DFT results

AlGaAs2 (P3m1), 2 + 2 superlattice by DFT (PBEsol) -> mh* (harmonic average over directions) 0.164 m0
ZrTiSi2N4O2 (No. 1), 1 + 1 superlattice by DFT (PBEsol) -> mh* (harmonic average over directions) 1.844 m0